{"compound": "2H-CuO2Sc", "space_group": "P6_3/mmc, hexagonal", "method": "PET-OMat-S (machine-learned potential)", "lowest optical phonon frequency at Γ (imaginary shown as negative) [cm^-1]": 51.58}